Calculated properties

* SrAl2Se4 (space group Cccm, no. 66): evGW0 from r2SCAN lowest direct quasiparticle bandgap at the evGW₀ level 5.00 eV
* BiSbTe2S (space group R3m, no. 160): Meep, on r2SCAN+rVV10 with the gap of HSE06 wire-grid PER at 193 nm 4.2 dB, transmittance of the wire-grid polariser at a wavelength of 193 nm 18 %